First-principles data

When the P_{Si}–Sn_{Si} pair in α-quartz SiO2 (P3_221) (total spin moment of 0 μB in the +1 charge state and 1 μB in the 0 charge state) is calculated with HSE06 (remark: one vibration describes it poorly; such values missed their lab check), the Huang-Rhys parameter for charge state +1, from the relaxed geometry of charge state 0 is 93, the effective phonon frequency ħΩ for charge state +1 in the +1/0 configuration coordinate diagram is 20 meV, the Huang-Rhys parameter for charge state 0, from the relaxed geometry of charge state +1 is 58, the effective phonon frequency ħΩ for charge state 0 in the +1/0 configuration coordinate diagram is 25 meV, the free-to-bound emission linewidth at 0 K (electron capture in charge state +1) is 0.49 eV and the emission bandwidth at 0 K for hole capture by a center of charge 0 is 0.62 eV.
We ran DD-r2SCAN on Te on As's site next to a vacancy of As in zinc-blende GaAs (F-43m) (net spin 0 μB at charge +2 and 1 μB at charge +1) (remark: one charge is never the lowest (negative U); one vibration describes it poorly; such values missed their lab check) and found that its Huang-Rhys parameter for charge state +2, from the relaxed geometry of charge state +1 is 37, its effective phonon frequency ħΩ for charge state +2 in the +2/+1 configuration coordinate diagram is 12 meV, its Huang-Rhys parameter for charge state +1, from the relaxed geometry of charge state +2 is 40, its effective phonon frequency ħΩ for charge state +1 in the +2/+1 configuration coordinate diagram is 12 meV and its free-to-bound emission linewidth at 0 K (electron capture in charge state +2) is 0.12 eV.